Calculated properties

optB88-vdW//rev-vdW-DF2 predicts that AlH(CH<sub>3</sub>)<sub>2</sub>(ads) → AlH(CH<sub>3</sub>)(ads) + CH<sub>3</sub>(ads) on RuAl(100) (Al termination, Cl precoverage 5.6 nm⁻²) (slab cell with a surface area of 1.07 nm²) (remark: the same calculation in rev-vdW-DF2 missed its lab check on clean surfaces' barriers; the barrier may be too high, as the path starts above the reactants' lowest state; the search may have missed a lower arrangement of the layer; no saddle was found on the path) has an activation energy along the proposed path, from the adsorbed reactant of 0.75 eV, a highest energy on the proposed pathway, referenced to products adsorbed on separate slabs of 0.74 eV, a peak energy of the proposed reaction pathway with respect to the gaseous reactant of -1.53 eV and a change in energy of the proposed path's highest point on going from the clean to the covered surface, both measured from the gas of -0.21 eV.
RPBE//rev-vdW-DF2 gives the reaction Ni(CH2CHCH2)(Cp)* → Ni(CH2CHCH2)* + (Cp)* on Ni-terminated δ-Ni2Si(100) (axes b < a < c) precovered with 5.7 CH3 per nm² (slab cell with a surface area of 1.05 nm²) (remark: the layer rearranges into a higher form than its reference, and a lower one may exist; no saddle, and the path may rise further; the reactant is unbound in this method, so this means little) an activation energy along the proposed path, from the adsorbed reactant of 1.16 eV.
r2SCAN+rVV10//rev-vdW-DF2 gives the formation of Al(CH<sub>3</sub>)<sub>2</sub>* and CH<sub>3</sub>* from Al(CH<sub>3</sub>)<sub>3</sub>* on molybdenum (110) precovered with N(CH<sub>3</sub>)<sub>2</sub> at an areal density of 4.5 × 10¹⁴ cm⁻² (slab cell with a surface area of 1.12 nm²) (remark: the same calculation in rev-vdW-DF2 missed its lab check on clean surfaces' barriers; the layer rearranges into a higher form than its reference, and a lower one may exist; the barrier may be far too high, as the top wasn't joined to the reactant; no saddle, as the path falls straight to the products) an activation energy along the proposed path, from the adsorbed reactant of 0.97 eV and a peak energy of the proposed reaction pathway with respect to the gaseous reactant of 0.46 eV.
r2SCAN+rVV10//rev-vdW-DF2 gives the reaction Ru(dmbd)(CO)3* → Ru(CO)3* + dmbd* on Ru(0001) precovered with 3.8 CO per nm² (1.59 nm² cell, dmbd: 2,3-dimethylbutadiene) (remark: the same calculation in rev-vdW-DF2 missed its lab check on clean surfaces' barriers; a ligand is bound by another atom than usual; an adsorbed state may be short-lived; the barrier may be far too high, as the top wasn't joined to the reactant; no saddle, as the path falls straight to the products) an activation energy along the proposed path, from the adsorbed reactant of 0.78 eV.
rev-vdW-DF2 predicts that Pt(CH<sub>3</sub>)<sub>2</sub>–cyclooctadiene bond scission, Pt(CH<sub>3</sub>)<sub>2</sub>(cod)* → Pt(CH<sub>3</sub>)<sub>2</sub>* + cod*, on the (111) surface of platinum (cod: 1,5-cyclooctadiene) (remark: this method missed its lab check; it probably has a faster way to split; no saddle, and the path may rise further) has an activation energy along the proposed path, from the adsorbed reactant of 0.33 eV and a peak energy of the proposed reaction pathway with respect to the gaseous reactant of -1.78 eV.
rev-vdW-DF2 gives the surface step Al(N(CH<sub>3</sub>)<sub>2</sub>)(EtCp)* → Al(N(CH<sub>3</sub>)<sub>2</sub>)* + EtCp* on the Al/Ni-terminated NiAl(110) surface (remark: this method missed its lab check; no saddle was found on the path) an activation energy along the proposed path, from the adsorbed reactant of 0.96 eV.
optB88-vdW//rev-vdW-DF2 gives the reaction Co(CH3CH(CH2)CH3)(tmeda)Cl* → Co(tmeda)Cl* + CH3CH(CH2)CH3* on Al/Co-terminated CoAl(110) (tmeda: tetramethylethylenediamine) (remark: the same calculation in rev-vdW-DF2 missed its lab check; a bond is so stretched that an adsorbate may be little more than its pieces; no saddle was found on the path; further bonds break past the saddle) an activation energy along the proposed path, from the adsorbed reactant of 0.15 eV.
r2SCAN+rVV10//rev-vdW-DF2 predicts that the formation of Rh(CH<sub>2</sub>CHCH<sub>2</sub>)(CO)* and CO* from Rh(CH<sub>2</sub>CHCH<sub>2</sub>)(CO)<sub>2</sub>* on rhodium (111) precovered with CH<sub>2</sub>CHCH<sub>2</sub> at an areal density of 2.0 × 10¹⁴ cm⁻² (slab cell with a surface area of 1.01 nm²) (remark: the same calculation in rev-vdW-DF2 missed its lab check on clean surfaces' barriers; no saddle, as the path falls straight to the products; the slab's lower magnetic state isn't used; the top lies below the separated reactants or products) has an activation energy along the proposed path, from the adsorbed reactant of -0.10 eV and a peak energy of the proposed reaction pathway with respect to the gaseous reactant of -3.82 eV.
RPBE//rev-vdW-DF2 predicts that the surface step Ir(cyclo[CCH<sub>2</sub>CH<sub>2</sub>CHCHCH<sub>2</sub>CH<sub>2</sub>CH])* → Ir* + cyclo[CCH<sub>2</sub>CH<sub>2</sub>CHCHCH<sub>2</sub>CH<sub>2</sub>CH]* on O-precovered Ir(211) (3.7 O nm⁻²) (slab cell with a surface area of 1.09 nm²) (remark: no saddle, and the path may rise further) has an activation energy along the proposed path, from the adsorbed reactant of 3.04 eV and a highest energy on the proposed pathway, referenced to products adsorbed on separate slabs of 1.68 eV.